DFT results

According to r²SCAN, an O atom (bonded to 4 In at 2.08 to 2.35 Å) in In-Zn-O in the amorphous phase (In:Zn at. ratio 1:2) (defect-free, quenched sample 5) (remark: such values missed their lab check; a learned potential made the glass) has an oxygen-17 quadrupolar coupling C_Q of -2.27 MHz and an electric field gradient asymmetry parameter of 0.37.